Calculations on V_O defect in the interface region of Al2SiO5 on GaN(0001) (1.1 Å into the amorphous Al2SiO5 from interface 2, the N face, (000-1), of GaN against Al2SiO5, total charge 0, reaction: among the atoms of the O vacancy + H2, a step that breaks Al-Si and H-H and forms Al-H, Al-H, Al-H, O-Si and Si-H) with r²SCAN+rVV10 + transition-state theory with a kT/h prefactor (remark: one path at one site in one model; a more direct path may be much lower; not checked against measurements) yield a decadic logarithm of the forward rate constant in 1/s, corrected for zero-point energy, at 125 °C of -11.0, a decadic logarithm of the forward rate constant in 1/s, corrected for zero-point energy, at 400 °C of -1.0, a log10(k_reverse [s⁻¹]) at 125 °C, incl. ZPE of -12.3 and a log10(k_reverse [s⁻¹]) at 400 °C, incl. ZPE of -1.8.
Calculations on a regular Hf-O bond near the interface of HfO2 on Ge(001) (1.8 Å into the amorphous HfO2 from interface 1, the upper (001) face of Ge against HfO2, total charge 0, reaction: among the atoms of Hf-O + HF, a step that breaks O-Hf, O-Hf, O-Hf, O-Hf, Hf-O and O-H and forms O-Hf and O-H) with HSE06 + transition-state theory with a kT/h prefactor (remark: one path at one site in one model; a more direct path may be much lower; not checked against measurements) yield a decadic logarithm of the forward rate constant in 1/s, corrected for zero-point energy, at 125 °C of -9.3, a decadic logarithm of the forward rate constant in 1/s, corrected for zero-point energy, at 400 °C of 0.0, a log10(k_reverse [s⁻¹]) at 125 °C, incl. ZPE of -17.3 and a log10(k_reverse [s⁻¹]) at 400 °C, incl. ZPE of -4.7.
With HISS + transition-state theory with a kT/h prefactor, we obtain for V_O defect in the interface region of Al2O3 on GaN(0001) (1.1 Å into the amorphous Al2O3 from interface 1, the Ga face, (0001), of GaN against Al2O3, total charge +2, reaction: H in the O vacancy + H on a nearby anion → the vacancy + H2) (remark: one path at one site in one model; not checked against measurements) a decadic logarithm of the forward rate constant in 1/s, corrected for zero-point energy, at 125 °C of 5.1, a decadic logarithm of the forward rate constant in 1/s, corrected for zero-point energy, at 400 °C of 8.5, a log10(k_reverse [s⁻¹]) at 125 °C, incl. ZPE of 7.4 and a log10(k_reverse [s⁻¹]) at 400 °C, incl. ZPE of 9.9.
Calculations on a Si-O• centre near the interface of SiO2 on Si(001), model 3 (5.3 Å into the amorphous SiO2 from interface 1, total charge 0, reaction: O-H + H′2 → O-H′ + HH′) with r²SCAN + transition-state theory with a kT/h prefactor (remark: one path at one site in one model; the same calculation in HSE06 missed its lab check) yield a decadic logarithm of the forward rate constant in 1/s, corrected for zero-point energy, at 125 °C of -21.1 and a decadic logarithm of the forward rate constant in 1/s, corrected for zero-point energy, at 400 °C of -7.0.
Calculations on a C_3≡Si• defect near the interface of SiO2 on the polar faces of 4H-SiC (0.8 Å into the 4H-SiC from interface 1, the Si face, (0001), of 4H-SiC against SiO2, total charge 0, reaction: among the atoms of Si-H + H2S, a step that breaks Si-H and S-H and forms Si-H, Si-S and O-H) with HSE06 + transition-state theory with a kT/h prefactor (remark: one path at one site in one model; a more direct path may be much lower; not checked against measurements) yield a decadic logarithm of the forward rate constant in 1/s, corrected for zero-point energy, at 125 °C of -4.6, a decadic logarithm of the forward rate constant in 1/s, corrected for zero-point energy, at 400 °C of 2.8, a log10(k_reverse [s⁻¹]) at 125 °C, incl. ZPE of 7.3 and a log10(k_reverse [s⁻¹]) at 400 °C, incl. ZPE of 9.8.
With HSE06 + transition-state theory with a kT/h prefactor, we obtain for a V_O defect in the vicinity of the interface between HfO2/SiO2 and Si0.75Ge0.25(001) coherently strained to Si (0.3 Å into the Si0.75Ge0.25 from interface 1, the upper (001) face of Si0.75Ge0.25 against SiO2, total charge 0, reaction: Si-Si + H2 → Si-H + H-Si) (remark: one path at one site in one model; not checked against measurements) a decadic logarithm of the forward rate constant in 1/s, corrected for zero-point energy, at 125 °C of -17.1, a decadic logarithm of the forward rate constant in 1/s, corrected for zero-point energy, at 400 °C of -4.6, a log10(k_reverse [s⁻¹]) at 125 °C, incl. ZPE of -6.9 and a log10(k_reverse [s⁻¹]) at 400 °C, incl. ZPE of 1.4.
With r²SCAN+rVV10 + transition-state theory with a kT/h prefactor, we obtain for an O vacancy near the interface of amorphous SiO2 on monolayer MoS2 (4.5 Å into the amorphous SiO2 from interface 1, total charge +1, reaction: Si-H-Si → Si-Si + H on a nearby anion) (remark: one path at one site in one model; not checked against measurements) a decadic logarithm of the forward rate constant in 1/s, corrected for zero-point energy, at 125 °C of -12.4 and a decadic logarithm of the forward rate constant in 1/s, corrected for zero-point energy, at 400 °C of -1.8.
With HSE06 + transition-state theory with a kT/h prefactor, we obtain for O vacancy near the amorphous La2O3/amorphous HfO2 interface (5.7 Å into the amorphous La2O3 from interface 1, total charge +1, reaction: H in the O vacancy → the vacancy + H on a nearby anion) (remark: one path at one site in one model; not checked against measurements) a decadic logarithm of the forward rate constant in 1/s, corrected for zero-point energy, at 125 °C of -15.1, a decadic logarithm of the forward rate constant in 1/s, corrected for zero-point energy, at 400 °C of -3.4, a log10(k_reverse [s⁻¹]) at 125 °C, incl. ZPE of 9.7 and a log10(k_reverse [s⁻¹]) at 400 °C, incl. ZPE of 11.3.